Calculated properties

HSE06 run on Na6CrS4 in P63mc, spin-unpolarized finished: computed direct band gap = 1.535 eV